- InCl2 (Pnna): r²SCAN+rVV10 lattice vibrational free energy at 50 K 21 meV/atom, lattice vibrational free energy at 100 K 12 meV/atom, lattice vibrational free energy at 200 K -20 meV/atom, lattice vibrational free energy at 298 K -63 meV/atom, lattice vibrational free energy at 600 K -238 meV/atom, lattice vibrational free energy at 1000 K -529 meV/atom
- La6Al2GeS14 (P3): r2SCAN meta-GGA (remark: signs depend on the cell's orientation) electronic contribution to the electro-optic coefficient r33 0.31 pm/V, electronic contribution to the electro-optic coefficient r11 -0.18 pm/V, electronic contribution to the electro-optic coefficient r22 -0.15 pm/V, electronic contribution to the electro-optic coefficient r13 -0.27 pm/V, electronic contribution to the electro-optic coefficient r51 -0.28 pm/V, electronic contribution to the electro-optic coefficient r41 0.00 pm/V
- Rb₂W₃O₉(TeO₃) (P31c, no. 159), at 600 K: r2SCAN meta-GGA median phonon MFP for thermal transport 1.9 nm, median group velocity of heat-carrying phonons 1.8 km s⁻¹, median lifetime of heat-carrying phonons 1.1 ps
- LiAlGe (F-43m), holes: HSE06 + SOC maximum PF/τ at 300 K 11 ×10¹⁰ W/(m K² s), maximum PF/τ at 600 K 35 ×10¹⁰ W/(m K² s), maximum PF/τ at 900 K 65 ×10¹⁰ W/(m K² s)
- sodalite-type Li₄Be₃(AsO₄)₃Cl: r2SCAN meta-GGA nearest-neighbour Be–O distance 1.63 angstrom, nearest-neighbour As–O distance 1.69 angstrom, nearest-neighbour Li–O distance 1.96 angstrom, nearest-neighbour Li–Cl distance 2.44 angstrom
- beta-HfNI: r²SCAN+rVV10 specific heat capacity at constant volume cV (T = 298 K) 0.197 J/(g K)
- MnP₂O₇ (P2₁, no. 4), at 600 K: r²SCAN+U frequency at 50% cumulative lattice thermal conductivity 79 cm^-1, frequency at 90% cumulative lattice thermal conductivity 314 cm^-1
- Li₂In₂GeS₆ (Cc, no. 9): r2SCAN meta-GGA highest thickness-shear piezoelectric coupling K² 2.8 %, maximum e31,f 0.24 C/m2, highest piezoelectric harvester figure of merit 0.75 GPa
- Fe2O2(TeO3) (P21/c), at 600 K: r²SCAN+U median phonon MFP for thermal transport 26 nm, median group velocity of heat-carrying phonons 2.8 km s⁻¹, median lifetime of heat-carrying phonons 7.6 ps
- ordered Hg₀.₂Cd₀.₈Te (R3m, no. 160), at 300 K: r²SCAN+rVV10 frequency at which the normalised accumulated lattice thermal conductivity for 100 nm crystallites reaches 50% 34 cm^-1, frequency at which the normalised accumulated lattice thermal conductivity for 100 nm crystallites reaches 90% 81 cm^-1
- BaSr4O5 (C2/m): r2SCAN meta-GGA centre of the most intense infrared absorption band 183 cm^-1, absolute infrared intensity of the most intense band 1726 km/mol, total intensity of the IR-active modes 6563 km/mol, wavenumber of the highest-lying longitudinal polar phonon 465 cm^-1
- La₂Zr₂O₅Se₂ (I4/mmm, no. 139), hole carriers: r²SCAN + SOC Seebeck coefficient at 900 K and a carrier concentration of 1e+18 cm⁻³ 605 μV K⁻¹, Seebeck coefficient at 900 K and a carrier concentration of 1e+19 cm⁻³ 407 μV K⁻¹, Seebeck coefficient at 900 K and a carrier concentration of 1e+20 cm⁻³ 219 μV K⁻¹, Seebeck coefficient at 900 K and a carrier concentration of 1e+21 cm⁻³ 99 μV K⁻¹
- CaMg₃O₄ (Cmmm, no. 65): r2SCAN meta-GGA highest lattice vibrational frequency 682 cm^-1, highest zone-centre LO frequency 682 cm^-1, mean vibrational frequency 358 cm^-1, equivalent Debye temperature for the first phonon frequency moment 688 K, largest phonon band gap 0 cm^-1, E_ZPE 66.7 meV/atom
- SrCa₅S₆ (C2/m, no. 12), at 300 K: r2SCAN meta-GGA frequency at 50% cumulative lattice thermal conductivity 76 cm^-1, frequency at 90% cumulative lattice thermal conductivity 182 cm^-1
- Ca₃CoScO₆ (R3̄c, no. 167): r²SCAN+U mean vibrational wavenumber of the Ca sublattice 226 cm^-1, mean vibrational wavenumber of the Co sublattice 346 cm^-1, mean vibrational wavenumber of the Sc sublattice 317 cm^-1, mean vibrational wavenumber of the O sublattice 423 cm^-1
- SrBi2O6 (P-31m): r2SCAN meta-GGA slope of ω(P) for the highest-energy phonon 6.3 cm-1/GPa, Grüneisen constant of the highest-frequency vibration 0.80, lowest mode Grüneisen parameter γi, excluding modes below 50 cm-1 -0.9, bulk modulus B 73 GPa